First-principles data

Ag7Al3 (Pm) by DFT (r2SCAN) → mean atoms-in-molecules (AIM) basin volume for Ag 18.4 Å^3, mean atoms-in-molecules (AIM) basin volume for Al 12.5 Å^3